Computed values

HSE06 hybrid DFT gives SrAgCuGe$_2$ (space group I$\bar{4}$m2, tetragonal) a bulk modulus of 69 GPa.
EAM (force field) gives Ag$_3$Cu$_2$Al$_3$ (space group P3m1, trigonal) a bulk modulus of 104 GPa.